Crystal, Case, Method, Remark, Result
near-interface Ge dangling bond with three Ge–Si back bonds in the SiO2/unstrained Si0.75Ge0.25(001) system, "0.5 Å into the Si0.75Ge0.25 from interface 2, total charge 0, reaction: Ge• + H2O → Ge-OH + H", HISS, "one path at one site in one model; the released atom ends up bonded, not free; an end point may not be fully relaxed; the path dips below its start; the reactants have a lower arrangement; not checked against measurements", energy of the initial state with respect to the neutral dangling bond plus free H2O 0.16 eV
"a Si dangling bond (backed by one Ge, one O and one Si) near the interface of HfO2/SiO2 on Si0.5Ge0.5(001) strained to Si", "0.4 Å into the Si0.5Ge0.5 from interface 4, the lower (001) face of Si0.5Ge0.5 against SiO2, total charge 0, reaction: Si• + H2O → Si-OH + H", r²SCAN, "one path at one site in one model; the released atom ends up bonded, not free; not checked against measurements", "energy of the initial state with respect to the neutral dangling bond plus free H2O -1.38 eV; final-state energy on the reaction path, measured from the unreacted neutral dangling bond and isolated H2O -1.61 eV"